Simulation summary

BEEF-vdW on rev-vdW-DF2 geometries gives an ordered monolayer of the amine C6H7N (R-NH2 → RNH2*, R = phenyl) on clean MgO(100) (remark: not checked against measurements; a small difference, which magnifies errors; at one density or more, not every molecule is bonded to the surface) an incremental reaction energy per added molecule (3.79 → 4.55 nm⁻², negative if exothermic) of 0.0 eV. transition-state theory on PBEsol with r2SCAN+rVV10's prefactor gives Pt₁ on 1.5% biaxially strained (tensile) graphene (remark: the same calculation in r2SCAN+rVV10 missed its lab check on barriers) a hopping rate per path in the easiest direction at 25 °C of 5e+09 s⁻¹, a hopping rate per path in the easiest direction at 100 °C of 1.7e+10 s⁻¹ and a hopping rate per path in the easiest direction at 250 °C of 6.6e+10 s⁻¹. transition-state theory with Eckart tunneling on r2SCAN-D4//ωB97X-D3(BJ) gives the gas-phase reaction of Sb(N(CH3)2)3 with atomic hydrogen to form Sb(CH3NCH2)(N(CH3)2)2 and H2 a base-10 logarithm of the limiting high-pressure rate constant k∞ in cm³ molecule⁻¹ s⁻¹ at 100 °C of -8.7, a base-10 logarithm of the limiting high-pressure rate constant k∞ in cm³ molecule⁻¹ s⁻¹ at 200 °C of -8.8, a base-10 logarithm of the limiting high-pressure rate constant k∞ in cm³ molecule⁻¹ s⁻¹ at 300 °C of -8.9 and a base-10 logarithm of the limiting high-pressure rate constant k∞ in cm³ molecule⁻¹ s⁻¹ at 400 °C of -9.1. HSE06-D3(BJ) on r2SCAN+rVV10 geometries predicts that one Cl atom on free-standing monolayer h-BN with a single B vacancy whose 3 rim atoms are replaced by O (remark: r2SCAN+rVV10 missed the one such barrier measured; bonds of the sheet break open; the atom probably desorbs more easily than it passes; partly strain, at r2SCAN+rVV10's lattice constant) has an activation energy for crossing the sheet from the site where it lands of 3.40 eV. HSE06 ΔSCF on r2SCAN+rVV10 geometries gives a Zr atom (in C4H13N2OZr; bonded to 2 N and O, and to 3 O of the surface) of the adsorbed product of the step O-Zr(NMe2)3* + H2O → O-Zr(NMe2)2(OH)* + HNMe2 (earlier: Zr(NMe2)4 binds at O-H and loses NMe2 as HNMe2) on hydroxylated (0001) surface of hexagonal La2O3 with 10.0 OH groups per nm² (adsorbed at an areal density of 0.83/nm²) (remark: not checked against measurements; one of several forms of this termination; the surface is metastable, as it has a lower form; the product may have lower forms; a little less sure, as it converged slowly; less sure for a transition metal in a compound) a core-level Zr 3d5/2 binding-energy shift relative to Zr bonded to 4 N in gaseous Zr(NMe2)4 of -1.06 eV. rev-vdW-DF2 predicts that an ordered monolayer of the phosphonic acid C11H23O3P (R-PO(OH)2 → RPO3H* + ½ H2, R = undec-10-enyl) on bare Ta(110) (3.72 molecules per nm², 2 per cell) (remark: this kind of calculation missed its lab check; such changes were mostly too negative) has a Φ_coated − Φ_uncoated of -2.12 eV. r2SCAN+rVV10//rev-vdW-DF2 predicts that HCHO(ads) → CH2(ads) + O(ads) on chd-precovered (1.9 nm⁻²) Ru(0001) (1.59 nm² cell, chd: 1,3-cyclohexadiene) (remark: the same calculation in rev-vdW-DF2 missed its lab check on clean surfaces' barriers; the clean surface's cell may differ in width) has a ΔETS relative to the clean surface (gas-phase reference for both) of 0.09 eV. HSE06 (relaxed in HSE06) gives substitutional F on the O site in amorphous In-Zn-O (In:Zn = 1:2) (at an O site originally bonded to Zn at 1.93 Å, Zn at 2.07 Å, Zn at 2.07 Å, Zn at 2.15 Å, Zn at 2.16 Å) (remark: a learned potential made the glass; not checked against measurements; one site in one model) a Fermi level, counted upwards from the conduction band minimum, at which the ion takes two electrons and parts into a neutral O vacancy and a distant ion (charge +1) of 0.81 eV. r²SCAN gives an osmium-on-iridium substitution (Os_Ir) in IrO2 (P4_2/mnm) (rich limits from the elemental reference phases or the onset of spontaneous vacancy formation, neglecting secondary compound phases) (remark: not checked against measurements) an Os impurity formation energy in the Ir-rich limit, referenced to bulk Os of -0.54 eV and an Os impurity formation energy in the O-rich limit, referenced to bulk Os of -3.40 eV. HISS gives near-interface V_N, Si3N4 on the polar faces of Al0.25Ga0.75N (interface 1, a-Si3N4 on the metal face of Al0.25Ga0.75N(0001), 5.5 Å into the Si3N4, site coordinated by 3 Si) (remark: one site in one model; shallow levels aren't counted; the defect moves or rebonds away from this site) a stable charge state at the VBM of Al0.25Ga0.75N of 1 e and a thermodynamically stable charge state at EF = E_CBM in Al0.25Ga0.75N of -1 e. HSE06 on r2SCAN geometries predicts that an O atom (bonded to 2 In and 2 Zn; 3.54 Å from the defect) at an O vacancy (charge +2; the missing O was bonded to 1 Ga and 3 Zn; nearest metals Zn at 2.1 Å, Zn at 2.3 Å, Ga at 2.9 Å, Zn at 2.9 Å and Zn at 3.4 Å) in amorphous mixed oxide of indium, gallium and zinc in the atomic proportions 1:1:2 (remark: such values missed their lab check; a learned potential made the glass) has a ¹⁷O C_Q of 1.78 MHz. HSE06 (partly with r2SCAN force constants) + T-matrix and Boltzmann transport gives interstitial Si in BN (F-43m) (charge +2, no free-carrier scattering, 1e20 defects/cm³) (remark: the same calculation in r2SCAN missed its lab check on dopants that give free carriers; the defect's scattering is probably a little low; from a small supercell, whose images affect the defect strongly) a 200 K lattice thermal conductivity of 315 W/m-K, a 400 K lattice thermal conductivity of 216 W/m-K and a 600 K lattice thermal conductivity of 199 W/m-K. PBEsol on r2SCAN geometries gives Ni-site Li in amorphous Ni55W45 (mean across local environments, one per site) (remark: not checked against measurements; a learned potential made the glass; only 1 site gave a value; sites were chosen for an easy hop of the host's atom) a binding energy to a neighboring Ni vacancy (positive = attractive) of -0.36 eV. HSE06 (partly with r2SCAN force constants) + T-matrix and Boltzmann transport predicts that K on In's site in zinc-blende InP (F-43m) (charge -2, K relaxed off the site, no free-carrier scattering, 1e20 defects/cm³) (remark: the same calculation in r2SCAN missed its lab check on dopants that give free carriers) has a lattice thermal conductivity at 300 K with defect scattering from the mass difference only of 41.6 W/m-K. GGA-PBEsol predicts that the band of the bend of OH bonded to Si (mixed with the Si-O stretch of OH bonded to Si; motion of the slab's own bonds; 3 modes per cell) at the reacting site after the step O-SiMe3* + AlMe3 → O-AlMe2* + SiMe4 (earlier: SiMe3(NMe2) binds at O-H and loses NMe2 as HNMe2) on α-cristobalite SiO2(101) with 4.9 single silanols per nm² (1.6 nm² cell) (remark: not checked against measurements; the product may have lower forms; rough, from few k-points) has an IR intensity per cell summed over both in-plane directions of 410 km/mol. optB88-vdW//rev-vdW-DF2 gives the reaction SiH3N(CH3)2* → N(CH3)2* + SiH3* on Ni/Si-terminated NiSi(111) precovered with 1.9 (EtCp) per nm² (1.54 nm² cell) (remark: the same calculation in rev-vdW-DF2 missed its lab check on clean surfaces' barriers; any barrier to entering the layer is left out) a TS energy vs. gas-phase reactant of -0.55 eV. GGA-PBEsol gives the band of the rock of CH3 bonded to N (the lower in wavenumber of 2 such; 3 modes per cell) at the reacting site after the step SiMe3(NMe2) → SiMe3* + NMe2* on bare GaAs(110) (1.4 nm² cell) (remark: the product may have lower forms) an intensity-weighted average harmonic wavenumber of 1061 cm⁻¹. r2SCAN+rVV10 predicts that polar orthorhombic (Pca21) Hf0.25Zr0.75O2 with Al on 6.25% of the cation sites and compensating vacancies on 1.56% of the O sites (stress-free, one quasi-random Zr23Hf7Al2O63 cell) has a mean Z* of Al of 3.36 e, a mean Z* of Zr of 5.31 e, a mean Z* of Hf of 5.21 e and a mean Z* of O of -2.62 e. HISS + one-dimensional multiphonon theory with HSE06 coupling gives the oxygen self-interstitial (O_i) in ferroelectric orthorhombic HfO2 (μ_tot(q = -1) = 1 μB, μ_tot(q = -2) = 0 μB) (remark: one charge is never the lowest (negative U); from an extrapolated curve; near or past the s-wave limit, so it only shows fast capture; depends on where the coupling is taken; such values missed their lab check badly, and real capture can be far faster) a direct multiphonon-emission cross section for valence-band hole capture at 300 K, q = -2 of 2.3e-14 cm². r2SCAN ΔSCF on r2SCAN+rVV10 geometries predicts that a surface Cu atom (bonded to H and 9 Cu; 0.1 Å below the adsorbate-free surface's top heavy atom; one of 2 alike) beside the adsorbed product of the step SiH3(NiPr2) → SiH3* + NiPr2* on adsorbate-free Cu(111) (adsorbed at an areal density of 1.14/nm²) (remark: its lab check passed, but had no case like this; the product may have lower forms) has a Cu 2p3/2 core-level binding energy relative to EF (calibrated against one experimental peak) of 932.68 eV, an EB(Cu 2p3/2) − EB(substrate Cu 2p3/2) of -0.12 eV, a Cu 2p3/2 XPS shift due to initial-state effects, measured from the substrate's own peak of -0.30 eV and a relaxation contribution to the Cu 2p3/2 chemical shift with respect to the substrate peak of 0.18 eV. harmonic transition-state theory on r2SCAN+rVV10//rev-vdW-DF2 predicts that the reaction Ni(iPr-amd)2* → Ni(CH3CH(CH3)NC(CH3)NC(CH3)CH3)(iPr-amd)* + H* on Al-terminated Ni2Al3(10-11) (iPr-amd: N,N'-diisopropylacetamidinate) (remark: the same calculation in rev-vdW-DF2 missed its lab check on barriers; the barrier may be far too high, as the path may not begin at the reactant's lowest pose) has a log10 kf(200 °C) in s⁻¹ of -2.5, a log10 kf(300 °C) in s⁻¹ of 0.3, a log10 kf(400 °C) in s⁻¹ of 2.2, a log10 of the reverse rate constant in s⁻¹ at 300 °C, per site at unit coverages of -2.6 and a log₁₀ of the surface reaction probability per collision from the gas phase at 300 °C of 0.0. r2SCAN ΔSCF gives an O atom (neighbours Ga at 1.88 Å (which has 4 O), In at 2.17 Å (5 O), Zn at 2.25 Å (4 O), In at 2.33 Å (6 O); 2.38 Å from the defect) at an O vacancy holding one H (charge +1; as H on metal; the missing O was bonded to 2 Ga and 1 Zn; nearest metals Ga at 1.8 Å, Zn at 1.9 Å, Ga at 2.8 Å, Ga at 3.2 Å and In at 3.5 Å) in amorphous In-Ga-Zn oxide (In:Ga:Zn = 10:1:1) (remark: not checked against measurements; a learned potential made the glass; without the cell's charged background, about 0.2 eV higher per unit of positive charge) a XPS chemical shift ΔEb of the O 1s level relative to its mean in the defect-free film of 0.62 eV. HSE06 gives near-interfacial V_O defect containing 2 added H atoms, m-HfO2(001) on a-SiO2 (distance to interface 1 = 0.7 Å, in m-HfO2) (remark: one site in one model; a metastable level; the passivant doesn't stay bonded at the defect; its depth differs with its charge; this method missed its lab check) a (+3/+2) charge transition level above the VBM of monoclinic HfO2 of 1.37 eV. G0W0@ωB97X-D3(BJ)//ωB97X-D3(BJ) predicts that gaseous BHBr (name: bromohydridoboron) (remark: not checked against measurements) has an ionisation energy of occupied level 1, counted from the highest, degenerate levels grouped of 8.7 eV, an ionisation energy of occupied level 2, counted from the highest, degenerate levels grouped of 11.6 eV, an ionisation energy of occupied level 3, counted from the highest, degenerate levels grouped of 12.1 eV, an ionisation energy of occupied level 4, counted from the highest, degenerate levels grouped of 13.8 eV, an ionisation energy of occupied level 5, counted from the highest, degenerate levels grouped of 14.1 eV and an ionisation energy of occupied level 6, counted from the highest, degenerate levels grouped of 16.7 eV.